{"formula": "HfO₂(001) (monoclinic, hydroxylated, bridging OH at 7.6 nm⁻²)", "case": "Hf atom (in C11H24HfN3; bonded to 3 N and 5 C, and to O of the surface) of reacted HfCp(NMe2)3 (turned into C11H24HfN3 (with H from the slab, on Hf and O)), areal coverage of 0.95 per square nanometer", "xc": "r²SCAN on r²SCAN+rVV10 geometries", "remark": "other products may be lower", "ground-state Bader charge of Hf [e]": 2.38, "final-state Bader charge of Hf, including the core-hole charge [e]": 2.32, "adsorbate Bader electron gain in the core-hole state (overstates charge transfer)": 0.26}